PBEsol ΔSCF on r²SCAN+rVV10 geometries run on CoSi2(111) (bare, Si-Co-Si termination), In atom (bonded to 3 C, and to Co of the surface) of intact adsorbed InMe3, at a coverage of 0.91/nm² (remark: not checked against measurements; at best metastable, as a reacted form is lower) finished: work-function-corrected In 3d5/2 core-level shift relative to In bonded to 3 C in gaseous InMe3 (adsorbate-free surface Φ added) = -2.78 eV